Calculated properties

| Formula | Symmetry | Functional | Result |
|---|---|---|---|
| Bi₃Sn₂Ca₂ | C2/m | r2SCAN+rVV10 | dNN(Sn–Sn) 2.89 angstrom; shortest Sn–Bi distance 2.91 angstrom; shortest Ca–Bi distance 3.30 angstrom |
| Co₆Zn₄MgO₁₆ | Cm | r2SCAN+U | cell volume per atom 9.8 Å³ per atom |